Calculated properties

- gaseous MoSCl3, name: trichlorosulfidomolybdenum: B2GP-PLYP-D3(BJ)//ωB97X-D3(BJ) (remark: not checked against measurements) IE_v 7.95 eV, adiabatic ionisation potential (AIP) 7.86 eV, EA (vertical) 2.50 eV, adiabatic electron affinity 2.90 eV